According to r²SCAN + spin-orbit coupling + Boltzmann transport with a constant relaxation time, cubic Li2AuTl (#216) (r2SCAN-relaxed structure) (remark: the same calculation in r2SCAN missed its lab check on Hall coefficients for a constant mean free path; the lattice has imaginary phonons at 295 K in one or more functionals) has an ordinary Hall coefficient R0 in the weak-field limit at 295 K (negative for electron-like carriers) of 1.18 ×10⁻¹⁰ m³/C.

At the PBEsol + Boltzmann transport with a constant mean free path level, π-Mg3FeAl9Si5 (r2SCAN-relaxed structure) (remark: the same calculation in r2SCAN missed its lab check) shows a low-field ordinary Hall constant at 295 K for a field applied along the a direction (positive if hole-like) of 9.18 ×10⁻¹⁰ m³/C, a low-field ordinary Hall coefficient RH at 295 K for B ∥ c of -2.80 ×10⁻¹⁰ m³/C and a directionally averaged low-field Hall coefficient R0 at T = 295 K of 5.19 ×10⁻¹⁰ m³/C.

At the HSE06 + Boltzmann transport with a constant mean free path level, L12 ZrRh3 (r2SCAN-relaxed structure) (remark: the same calculation in r2SCAN missed its lab check) shows an ordinary Hall coefficient R0 in the weak-field limit at 295 K (negative for electron-like carriers) of 1.36 ×10⁻¹⁰ m³/C.

At the HSE06 + Boltzmann transport with a constant relaxation time level, fluorite-type PtGa2 (#225) (r2SCAN-relaxed structure) (remark: the same calculation in r2SCAN missed its lab check on Hall coefficients for a constant mean free path) shows an ordinary Hall coefficient R0 in the weak-field limit at 295 K (negative for electron-like carriers) of 1.15 ×10⁻¹⁰ m³/C.